Calculated properties

Crystal	System	Theory	Remark	Solute contribution to the specific grain boundary resistance [fΩ m²]	RA product [fΩ m²]	Mean reflection coefficient for electrons [%]	Landauer conductance per unit area [×10¹⁵ S/m²]
W impurity at the Σ17 (410)/[001] symmetric tilt boundary of fcc Cu	substituting for Cu, 3.79 solute atoms per nm²	LAK + Landauer transport	the same calculation in r2SCAN missed its lab check on pure metals' clean boundaries; may not be converged	0.65	0.783	47.0	0.6000
Co at the Σ3 (111)[1-10] symmetric tilt grain boundary (coherent twin) in fcc Ir	substituting for Ir, 5.21 solute atoms per nm²	LDA + Landauer transport	the same calculation in r2SCAN missed its lab check on pure metals' clean boundaries; what a magnetic solute adds depends strongly on the functional; may not be converged	0.124	0.220	29.7	1.351
tungsten occupying aluminum sites at a Σ7 (321)/[-111] symmetrical tilt boundary in NiAl with the CsCl structure	1.09 solute atoms per nm²	r2SCAN + Landauer transport	this method missed its lab check on pure metals' clean boundaries; may not be converged	0.287	1.03	51.7	0.5039
Ta substituting for Si at the (113) twin boundary in C54 TiSi2	2.79 solute atoms per nm², with a the shortest axis and c the longest	LAK + Landauer transport	the same calculation in r2SCAN missed its lab check on pure metals' clean boundaries; may not be converged	0.11	1.77	51.6	0.2920
P at the Σ9 (114)[1-10] symmetric tilt grain boundary in bcc W	interstitial, 2.35 solute atoms per nm²	PBEsol + Landauer transport	the same calculation in r2SCAN missed its lab check on pure metals' clean boundaries; the functionals differ widely on the added resistance; may not be converged	0.27	1.49	58.6	0.3935
RuAl bicrystal (CsCl structure type) with Ru atoms replaced by Ti at its Σ9 (221)[1-10] symmetric tilt boundary	3.75 solute atoms per nm²	PBEsol + Landauer transport	the same calculation in r2SCAN missed its lab check on pure metals' clean boundaries; may not be converged	0.529	1.35	65.0	0.4823